First-principles data

Au adatom on Cu(100)
functional: r²SCAN+rVV10
energy change upon incorporation by exchange with a surface atom: 0.202 eV

isolated Co adatom on one Ti layer pseudomorphic with Ta(110)
functional: PBEsol
remark: the program warned about an electronic state; functionals disagree on its spin; the added element's arrangement is assumed
energy change upon incorporation by exchange with a surface atom: -0.590 eV

single Ru adatom on the W_0.75Au_0.25 top layer of W(110)
functional: r²SCAN+rVV10
remark: the adatom is metastable, as it's lower once it enters or rearranges the surface; the added element's arrangement is assumed
energy change upon incorporation by exchange with a surface atom: -0.624 eV

isolated Ru adatom on Ru(0001) with 0.25 ML of Sb substituted into the surface layer
functional: PBEsol
remark: functionals disagree on its spin; the added element's arrangement is assumed
energy change upon incorporation by exchange with a surface atom: -2.917 eV

isolated Mo adatom on one Cu layer pseudomorphic with Ir(111)
functional: r²SCAN+rVV10
remark: the adatom is metastable, as it's lower once it enters or rearranges the surface; it's partly embedded in the top layer; the added element's arrangement is assumed
energy change upon incorporation by exchange with a surface atom: -1.372 eV

single Mo adatom on the Co_0.75In_0.25 top layer of Co(0001)
functional: RPBE
remark: the adatom is metastable, as it's lower once it enters or rearranges the surface; the added element's arrangement is assumed
energy change upon incorporation by exchange with a surface atom: -0.303 eV